Crystal & Space group & Method & Calculated band gap [eV] \\
\hline
Cs₂AuH₂ & Cmce & r2SCAN+rVV10 & 0.00 \\
PbCu₁₅Cd₈GaSi₇Te₃₂ & P1 & HSEsol & 0.23 \\